Computed values

Zr$_2$GaC [R$\bar{3}$m] / r2SCAN / per-atom electron population of the occupied Zr(4d) states 2.9 / occupied Zr 4d band center relative to the Fermi level -2.55 eV / per-atom electron population of the occupied Ga(4s) states 1.3 / occupied Ga 4s band center relative to the Fermi level -5.92 eV / per-atom electron population of the occupied Ga(4p) states 2.2 / occupied Ga 4p band center relative to the Fermi level -2.00 eV